Within DFT-PBEsol, Cd4As7P (space group P1) is found to have an enthalpy of mixing ΔH_mix from the Pna21 end members CdP2 and CdAs2 of 8.354 meV/atom.
Within AM05, Cd4As5P3 (space group P1) (remark: doubtful: it includes the strain energy of another functional's geometry) is found to have an enthalpy of mixing ΔH_mix from the Pna21 end members CdP2 and CdAs2 of 24.51 meV/atom.